Relaxed structures from a DFT study of NiCl adsorbed on Si-terminated NiSi2(111) precovered with 15.6 Si per nm²

They can include metastable forms and reference structures, such as a clean host or a free molecule. Learned potentials proposed many of the starting structures, and made any amorphous part.

A slab (ClNi37Si90), relaxed in rev-vdW-DF2 with the first 54 atoms held:
128
Lattice="11.5344 0 0 -5.7672 9.9891 0 0 0 30" pbc="T T F"
Si 0 2.22 6
Si 3.845 2.22 6
Si 7.69 2.22 6
Si -1.922 5.55 6
Si 1.922 5.55 6
Si 5.767 5.55 6
Si -3.845 8.879 6
Si 0 8.879 6
Si 3.845 8.879 6
Ni 1.922 1.11 6.785
Ni 5.767 1.11 6.785
Ni 9.612 1.11 6.785
Ni 0 4.44 6.785
Ni 3.845 4.44 6.785
Ni 7.69 4.44 6.785
Ni -1.922 7.769 6.785
Ni 1.922 7.769 6.785
Ni 5.767 7.769 6.785
Si 0 0 7.57
Si 3.845 0 7.57
Si 7.69 0 7.57
Si -1.922 3.33 7.57
Si 1.922 3.33 7.57
Si 5.767 3.33 7.57
Si -3.845 6.659 7.57
Si 0 6.659 7.57
Si 3.845 6.659 7.57
Si 1.922 1.11 9.139
Si 5.767 1.11 9.139
Si 9.612 1.11 9.139
Si 0 4.44 9.139
Si 3.845 4.44 9.139
Si 7.69 4.44 9.139
Si -1.922 7.769 9.139
Si 1.922 7.769 9.139
Si 5.767 7.769 9.139
Ni 0 0 9.924
Ni 3.845 0 9.924
Ni 7.69 0 9.924
Ni -1.922 3.33 9.924
Ni 1.922 3.33 9.924
Ni 5.767 3.33 9.924
Ni -3.845 6.659 9.924
Ni 0 6.659 9.924
Ni 3.845 6.659 9.924
Si 0 2.22 10.709
Si 3.845 2.22 10.709
Si 7.69 2.22 10.709
Si -1.922 5.55 10.709
Si 1.922 5.55 10.709
Si 5.767 5.55 10.709
Si -3.845 8.879 10.709
Si 0 8.879 10.709
Si 3.845 8.879 10.709
Si -1.895 3.314 12.28
Si 1.946 3.316 12.277
Si 5.785 3.312 12.278
Si -3.821 6.653 12.278
Si 0.035 6.652 12.276
Si 3.86 6.651 12.276
Si -5.744 9.976 12.278
Si -1.898 9.975 12.277
Si 1.947 9.963 12.276
Ni 0.023 2.207 13.071
Ni 3.867 2.203 13.069
Ni 7.71 2.188 13.055
Ni -1.885 5.548 13.054
Ni 1.946 5.534 13.076
Ni 5.778 5.543 13.052
Ni -3.819 8.868 13.069
Ni 0.023 8.866 13.074
Ni 3.87 8.867 13.076
Si 7.714 4.426 13.761
Si 1.944 1.097 13.871
Si 5.787 1.092 13.868
Si 9.639 1.094 13.867
Si 0.027 4.424 13.867
Si 3.866 4.423 13.867
Si -1.897 7.761 13.868
Si 1.948 7.754 13.87
Si 5.793 7.759 13.867
Si 0.05 2.191 15.424
Si 3.879 2.187 15.424
Si 7.731 2.162 15.395
Si -1.852 5.542 15.393
Si 1.968 5.523 15.433
Si 5.79 5.535 15.393
Si -3.8 8.866 15.424
Si 0.047 8.851 15.431
Si 3.891 8.853 15.434
Ni 7.745 4.407 16.053
Ni 1.966 1.085 16.239
Ni 5.813 1.082 16.242
Ni 9.661 1.09 16.239
Ni 0.042 4.408 16.239
Ni 3.9 4.402 16.24
Ni -1.876 7.743 16.242
Ni 1.975 7.739 16.234
Ni 5.827 7.739 16.239
Si -1.88 3.306 16.947
Si 5.821 3.302 16.935
Si -3.794 6.627 16.936
Si 1.965 3.304 16.996
Si 0.049 6.633 16.981
Si 3.895 6.63 16.979
Si -5.724 9.965 16.996
Si -1.882 9.965 16.995
Si 1.971 9.96 16.981
Si 7.709 4.431 18.28
Si 1.914 7.776 18.647
Si 1.915 1.116 18.654
Si 5.754 1.121 18.672
Si 9.612 1.133 18.672
Si -0.019 4.431 18.671
Si 3.837 4.435 18.667
Si -1.938 7.776 18.672
Si 5.77 7.778 18.667
Si -0.004 0.006 19.605
Si 3.837 0.005 19.616
Si 7.691 0.006 19.589
Si 1.915 3.332 19.605
Si 5.819 3.368 19.558
Si 9.555 3.364 19.596
Si 7.684 6.596 19.562
Si -0.003 6.658 19.59
Si 3.842 6.663 19.586
Ni 7.671 4.448 20.425
Cl 7.732 4.418 22.561

A slab (ClNi37Si90), relaxed in rev-vdW-DF2 with the first 54 atoms held:
128
Lattice="11.5344 0 0 -5.7672 9.9891 0 0 0 30" pbc="T T F"
Si 0 2.22 6
Si 3.845 2.22 6
Si 7.69 2.22 6
Si -1.922 5.55 6
Si 1.922 5.55 6
Si 5.767 5.55 6
Si -3.845 8.879 6
Si 0 8.879 6
Si 3.845 8.879 6
Ni 1.922 1.11 6.785
Ni 5.767 1.11 6.785
Ni 9.612 1.11 6.785
Ni 0 4.44 6.785
Ni 3.845 4.44 6.785
Ni 7.69 4.44 6.785
Ni -1.922 7.769 6.785
Ni 1.922 7.769 6.785
Ni 5.767 7.769 6.785
Si 0 0 7.57
Si 3.845 0 7.57
Si 7.69 0 7.57
Si -1.922 3.33 7.57
Si 1.922 3.33 7.57
Si 5.767 3.33 7.57
Si -3.845 6.659 7.57
Si 0 6.659 7.57
Si 3.845 6.659 7.57
Si 1.922 1.11 9.139
Si 5.767 1.11 9.139
Si 9.612 1.11 9.139
Si 0 4.44 9.139
Si 3.845 4.44 9.139
Si 7.69 4.44 9.139
Si -1.922 7.769 9.139
Si 1.922 7.769 9.139
Si 5.767 7.769 9.139
Ni 0 0 9.924
Ni 3.845 0 9.924
Ni 7.69 0 9.924
Ni -1.922 3.33 9.924
Ni 1.922 3.33 9.924
Ni 5.767 3.33 9.924
Ni -3.845 6.659 9.924
Ni 0 6.659 9.924
Ni 3.845 6.659 9.924
Si 0 2.22 10.709
Si 3.845 2.22 10.709
Si 7.69 2.22 10.709
Si -1.922 5.55 10.709
Si 1.922 5.55 10.709
Si 5.767 5.55 10.709
Si -3.845 8.879 10.709
Si 0 8.879 10.709
Si 3.845 8.879 10.709
Si -1.899 3.301 12.276
Si 1.943 3.318 12.278
Si 5.789 3.317 12.277
Si -3.83 6.642 12.275
Si 0.025 6.645 12.277
Si 3.865 6.647 12.278
Si -5.756 9.982 12.273
Si -1.9 9.985 12.275
Si 1.959 9.983 12.276
Ni -3.84 8.876 13.04
Ni 0.025 2.207 13.082
Ni 3.866 2.21 13.07
Ni 7.71 2.208 13.083
Ni -1.901 5.513 13.056
Ni 1.941 5.539 13.084
Ni 5.786 5.536 13.07
Ni 0.042 8.878 13.056
Ni 3.869 8.863 13.082
Si -1.906 7.76 13.74
Si 1.946 1.097 13.876
Si 5.788 1.105 13.878
Si 9.635 1.096 13.881
Si 0.025 4.417 13.875
Si 3.868 4.426 13.878
Si 7.704 4.424 13.878
Si 1.954 7.758 13.876
Si 5.79 7.755 13.876
Si 0.037 2.192 15.444
Si 3.877 2.213 15.425
Si 7.72 2.203 15.442
Si -1.886 5.491 15.39
Si 1.966 5.524 15.433
Si 5.789 5.526 15.424
Si -3.832 8.872 15.376
Si 0.069 8.878 15.39
Si 3.886 8.861 15.444
Ni -1.883 7.747 16.023
Ni 9.649 1.088 16.248
Ni 3.881 4.419 16.248
Ni 1.973 1.077 16.259
Ni 5.792 1.086 16.261
Ni 0.04 4.405 16.275
Ni 7.723 4.431 16.261
Ni 5.821 7.743 16.259
Ni 1.971 7.751 16.276
Si 0.028 6.643 16.827
Si -3.788 6.648 16.945
Si -1.884 9.947 16.945
Si -1.895 3.306 16.995
Si 1.97 3.301 17.012
Si 5.8 3.311 17.006
Si 3.894 6.633 17.013
Si -5.729 9.967 16.994
Si 1.956 9.976 16.996
Si -1.885 7.748 18.26
Si 1.92 1.102 18.675
Si 5.733 1.117 18.686
Si 9.61 1.111 18.655
Si -0.005 4.43 18.704
Si 3.824 4.452 18.667
Si 7.666 4.464 18.686
Si 1.929 7.778 18.704
Si 5.772 7.775 18.676
Si -0.031 6.678 19.496
Si 7.685 0.022 19.604
Si 11.528 0.004 19.624
Si 1.922 3.314 19.629
Si 5.748 3.34 19.63
Si 9.591 3.322 19.602
Si -3.795 6.707 19.616
Si 3.859 6.668 19.63
Si -1.939 9.922 19.618
Ni -1.919 7.767 20.371
Cl -0.327 6.844 21.771

A slab (ClNi37Si90), relaxed in rev-vdW-DF2 with the first 54 atoms held:
128
Lattice="11.5344 0 0 -5.7672 9.9891 0 0 0 30" pbc="T T F"
Si 0 2.22 6
Si 3.845 2.22 6
Si 7.69 2.22 6
Si -1.922 5.55 6
Si 1.922 5.55 6
Si 5.767 5.55 6
Si -3.845 8.879 6
Si 0 8.879 6
Si 3.845 8.879 6
Ni 1.922 1.11 6.785
Ni 5.767 1.11 6.785
Ni 9.612 1.11 6.785
Ni 0 4.44 6.785
Ni 3.845 4.44 6.785
Ni 7.69 4.44 6.785
Ni -1.922 7.769 6.785
Ni 1.922 7.769 6.785
Ni 5.767 7.769 6.785
Si 0 0 7.57
Si 3.845 0 7.57
Si 7.69 0 7.57
Si -1.922 3.33 7.57
Si 1.922 3.33 7.57
Si 5.767 3.33 7.57
Si -3.845 6.659 7.57
Si 0 6.659 7.57
Si 3.845 6.659 7.57
Si 1.922 1.11 9.139
Si 5.767 1.11 9.139
Si 9.612 1.11 9.139
Si 0 4.44 9.139
Si 3.845 4.44 9.139
Si 7.69 4.44 9.139
Si -1.922 7.769 9.139
Si 1.922 7.769 9.139
Si 5.767 7.769 9.139
Ni 0 0 9.924
Ni 3.845 0 9.924
Ni 7.69 0 9.924
Ni -1.922 3.33 9.924
Ni 1.922 3.33 9.924
Ni 5.767 3.33 9.924
Ni -3.845 6.659 9.924
Ni 0 6.659 9.924
Ni 3.845 6.659 9.924
Si 0 2.22 10.709
Si 3.845 2.22 10.709
Si 7.69 2.22 10.709
Si -1.922 5.55 10.709
Si 1.922 5.55 10.709
Si 5.767 5.55 10.709
Si -3.845 8.879 10.709
Si 0 8.879 10.709
Si 3.845 8.879 10.709
Si -1.897 3.317 12.277
Si 1.939 3.314 12.275
Si 5.798 3.318 12.276
Si -3.806 6.655 12.273
Si 0.012 6.653 12.277
Si 3.869 6.658 12.274
Si -5.742 9.975 12.277
Si -1.9 9.963 12.276
Si 1.945 9.979 12.278
Ni 5.812 5.556 13.041
Ni 0.024 2.204 13.081
Ni 3.867 2.189 13.057
Ni 7.713 2.21 13.072
Ni -1.9 5.532 13.085
Ni 1.932 5.547 13.054
Ni -3.824 8.867 13.084
Ni 0.025 8.872 13.084
Ni 3.869 8.871 13.07
Si 3.879 4.435 13.74
Si 1.944 1.09 13.876
Si 5.798 1.099 13.876
Si 9.631 1.098 13.878
Si 0.019 4.427 13.873
Si 7.714 4.428 13.876
Si -1.896 7.757 13.881
Si 1.948 7.765 13.874
Si 5.791 7.763 13.878
Si 0.024 2.188 15.431
Si 3.88 2.164 15.389
Si 7.735 2.199 15.426
Si -1.886 5.528 15.447
Si 1.934 5.547 15.387
Si 5.836 5.551 15.377
Si -3.802 8.852 15.445
Si 0.045 8.867 15.443
Si 3.887 8.872 15.425
Ni 3.904 4.423 16.024
Ni 9.647 1.085 16.247
Ni -1.867 7.745 16.246
Ni 1.961 1.073 16.277
Ni 5.811 1.108 16.258
Ni 0.041 4.412 16.27
Ni 7.718 4.414 16.26
Ni 1.981 7.746 16.253
Ni 5.807 7.74 16.262
Si 1.99 3.312 16.812
Si 3.891 6.625 16.942
Si -1.892 3.302 17.01
Si 5.79 3.325 16.957
Si -3.796 6.64 16.995
Si 0.054 6.642 16.993
Si -5.741 9.965 17.012
Si -1.869 9.967 16.996
Si 1.959 9.972 17.007
Si 3.815 4.434 18.258
Si 1.91 1.119 18.704
Si 9.605 1.135 18.667
Si 5.77 1.167 18.689
Si -0.042 4.484 18.696
Si 7.646 4.46 18.68
Si -1.941 7.794 18.655
Si 1.933 7.801 18.678
Si 5.749 7.783 18.681
Si 1.933 3.382 19.471
Si 3.857 0.017 19.604
Si 7.687 0.029 19.62
Si 11.521 0.01 19.636
Si 5.699 3.397 19.648
Si 9.578 3.359 19.617
Si 3.841 6.613 19.609
Si -3.851 6.684 19.622
Si -0.009 6.711 19.605
Ni 3.809 4.46 20.369
Cl 2.192 3.55 21.748

A slab (ClNi37Si90), relaxed in rev-vdW-DF2 with the first 54 atoms held:
128
Lattice="11.5344 0 0 -5.7672 9.9891 0 0 0 30" pbc="T T F"
Si 0 2.22 6
Si 3.845 2.22 6
Si 7.69 2.22 6
Si -1.922 5.55 6
Si 1.922 5.55 6
Si 5.767 5.55 6
Si -3.845 8.879 6
Si 0 8.879 6
Si 3.845 8.879 6
Ni 1.922 1.11 6.785
Ni 5.767 1.11 6.785
Ni 9.612 1.11 6.785
Ni 0 4.44 6.785
Ni 3.845 4.44 6.785
Ni 7.69 4.44 6.785
Ni -1.922 7.769 6.785
Ni 1.922 7.769 6.785
Ni 5.767 7.769 6.785
Si 0 0 7.57
Si 3.845 0 7.57
Si 7.69 0 7.57
Si -1.922 3.33 7.57
Si 1.922 3.33 7.57
Si 5.767 3.33 7.57
Si -3.845 6.659 7.57
Si 0 6.659 7.57
Si 3.845 6.659 7.57
Si 1.922 1.11 9.139
Si 5.767 1.11 9.139
Si 9.612 1.11 9.139
Si 0 4.44 9.139
Si 3.845 4.44 9.139
Si 7.69 4.44 9.139
Si -1.922 7.769 9.139
Si 1.922 7.769 9.139
Si 5.767 7.769 9.139
Ni 0 0 9.924
Ni 3.845 0 9.924
Ni 7.69 0 9.924
Ni -1.922 3.33 9.924
Ni 1.922 3.33 9.924
Ni 5.767 3.33 9.924
Ni -3.845 6.659 9.924
Ni 0 6.659 9.924
Ni 3.845 6.659 9.924
Si 0 2.22 10.709
Si 3.845 2.22 10.709
Si 7.69 2.22 10.709
Si -1.922 5.55 10.709
Si 1.922 5.55 10.709
Si 5.767 5.55 10.709
Si -3.845 8.879 10.709
Si 0 8.879 10.709
Si 3.845 8.879 10.709
Si -1.898 3.316 12.277
Si 1.946 3.304 12.276
Si 5.79 3.317 12.277
Si -3.822 6.646 12.277
Si 0.017 6.641 12.278
Si 3.872 6.644 12.28
Si -5.733 9.981 12.276
Si -1.908 9.981 12.276
Si 1.946 9.983 12.278
Ni 0.022 2.207 13.075
Ni 3.87 2.207 13.077
Ni 7.715 2.209 13.069
Ni -1.901 5.533 13.069
Ni 1.943 5.518 13.055
Ni 5.789 5.537 13.07
Ni -3.822 8.863 13.077
Ni 0.01 8.873 13.051
Ni 3.882 8.877 13.055
Si 1.946 7.756 13.761
Si 1.948 1.095 13.871
Si 5.792 1.1 13.867
Si 9.637 1.102 13.868
Si 0.019 4.422 13.868
Si 3.872 4.424 13.868
Si 7.711 4.427 13.871
Si -1.902 7.752 13.867
Si 5.794 7.754 13.868
Si 0.045 2.194 15.432
Si 3.888 2.195 15.434
Si 7.731 2.208 15.424
Si -1.892 5.519 15.424
Si 1.962 5.494 15.394
Si 5.814 5.522 15.424
Si -3.802 8.854 15.434
Si 0.021 8.867 15.392
Si 3.913 8.873 15.395
Ni 1.974 7.739 16.054
Ni 1.972 1.081 16.235
Ni 5.824 1.082 16.24
Ni 9.655 1.085 16.242
Ni 0.043 4.415 16.242
Ni 3.891 4.42 16.24
Ni 7.731 4.416 16.239
Ni -1.87 7.734 16.24
Ni 5.807 7.739 16.24
Si 0.051 6.633 16.937
Si 3.884 6.636 16.946
Si 1.971 9.958 16.937
Si -1.884 3.307 16.994
Si 1.968 3.301 16.982
Si 5.809 3.306 16.996
Si -3.804 6.634 16.996
Si -5.72 9.963 16.982
Si -1.874 9.961 16.98
Si 1.939 7.759 18.28
Si 1.916 1.113 18.648
Si 5.772 1.115 18.668
Si 9.599 1.112 18.673
Si -0.009 4.449 18.672
Si 7.684 4.443 18.654
Si 3.846 4.458 18.672
Si -1.925 7.761 18.668
Si 5.751 7.758 18.672
Si 3.844 0 19.588
Si 1.925 3.331 19.593
Si 5.765 3.333 19.604
Si 9.607 3.332 19.614
Si 0.055 6.694 19.563
Si 3.79 6.69 19.594
Si 7.686 6.659 19.605
Si 1.919 9.923 19.564
Si 5.767 9.985 19.592
Ni 1.91 7.775 20.425
Cl 1.949 7.753 22.563

A slab (ClNi37Si90), relaxed in rev-vdW-DF2 with the first 54 atoms held:
128
Lattice="11.5344 0 0 -5.7672 9.9891 0 0 0 30" pbc="T T F"
Si 0 2.22 6
Si 3.845 2.22 6
Si 7.69 2.22 6
Si -1.922 5.55 6
Si 1.922 5.55 6
Si 5.767 5.55 6
Si -3.845 8.879 6
Si 0 8.879 6
Si 3.845 8.879 6
Ni 1.922 1.11 6.785
Ni 5.767 1.11 6.785
Ni 9.612 1.11 6.785
Ni 0 4.44 6.785
Ni 3.845 4.44 6.785
Ni 7.69 4.44 6.785
Ni -1.922 7.769 6.785
Ni 1.922 7.769 6.785
Ni 5.767 7.769 6.785
Si 0 0 7.57
Si 3.845 0 7.57
Si 7.69 0 7.57
Si -1.922 3.33 7.57
Si 1.922 3.33 7.57
Si 5.767 3.33 7.57
Si -3.845 6.659 7.57
Si 0 6.659 7.57
Si 3.845 6.659 7.57
Si 1.922 1.11 9.139
Si 5.767 1.11 9.139
Si 9.612 1.11 9.139
Si 0 4.44 9.139
Si 3.845 4.44 9.139
Si 7.69 4.44 9.139
Si -1.922 7.769 9.139
Si 1.922 7.769 9.139
Si 5.767 7.769 9.139
Ni 0 0 9.924
Ni 3.845 0 9.924
Ni 7.69 0 9.924
Ni -1.922 3.33 9.924
Ni 1.922 3.33 9.924
Ni 5.767 3.33 9.924
Ni -3.845 6.659 9.924
Ni 0 6.659 9.924
Ni 3.845 6.659 9.924
Si 0 2.22 10.709
Si 3.845 2.22 10.709
Si 7.69 2.22 10.709
Si -1.922 5.55 10.709
Si 1.922 5.55 10.709
Si 5.767 5.55 10.709
Si -3.845 8.879 10.709
Si 0 8.879 10.709
Si 3.845 8.879 10.709
Si -1.902 3.309 12.274
Si 1.95 3.315 12.278
Si 5.788 3.312 12.28
Si -3.826 6.642 12.272
Si 0.026 6.641 12.272
Si 3.878 6.655 12.276
Si -5.744 9.976 12.282
Si -1.903 9.969 12.281
Si 1.942 9.972 12.281
Ni -1.903 5.529 13.044
Ni 1.961 5.539 13.04
Ni 0.023 2.209 13.073
Ni 3.866 2.202 13.071
Ni 7.709 2.204 13.072
Ni 5.793 5.528 13.069
Ni -3.824 8.855 13.074
Ni 0.018 8.853 13.069
Ni 3.868 8.876 13.085
Si 0.033 4.439 13.816
Si 1.944 1.086 13.853
Si 5.786 1.085 13.851
Si 9.634 1.103 13.875
Si 3.87 4.425 13.852
Si 7.718 4.426 13.857
Si -1.902 7.739 13.86
Si 5.787 7.748 13.871
Si 1.947 7.751 13.858
Si 0.037 2.206 15.419
Si 3.877 2.189 15.428
Si 7.719 2.187 15.425
Si -1.878 5.502 15.382
Si 1.986 5.537 15.387
Si 5.814 5.519 15.421
Si -3.811 8.836 15.427
Si 0.032 8.831 15.422
Si 3.882 8.871 15.445
Ni 0.083 4.449 16.141
Ni 1.962 1.073 16.203
Ni 5.799 1.066 16.2
Ni 3.899 4.413 16.206
Ni 7.759 4.408 16.22
Ni -1.878 7.697 16.215
Ni 1.968 7.741 16.222
Ni 5.803 7.736 16.24
Ni 9.658 1.12 16.268
Si -1.833 3.338 16.929
Si 1.959 3.304 16.927
Si 5.81 3.29 16.941
Si -1.889 9.933 16.934
Si -3.822 6.627 16.981
Si 0.055 6.619 16.991
Si 3.875 6.618 16.974
Si -5.726 9.965 16.969
Si 1.954 9.964 16.963
Si 1.833 1.038 18.634
Si 5.674 1.041 18.634
Si -0.237 4.338 18.605
Si 3.717 4.403 18.629
Si 7.661 4.373 18.607
Si -1.983 7.608 18.602
Si 1.837 7.694 18.621
Si 5.66 7.706 18.64
Si 9.522 1.124 18.658
Si 1.737 3.287 19.481
Si 5.681 3.29 19.487
Si -2.011 9.84 19.49
Si 1.844 9.908 19.525
Si 3.74 6.593 19.613
Si 7.552 6.586 19.617
Si 5.662 9.929 19.553
Ni -1.984 5.436 19.679
Si -0.01 6.565 19.703
Si 9.377 3.164 19.891
Cl 8.828 2.595 21.855
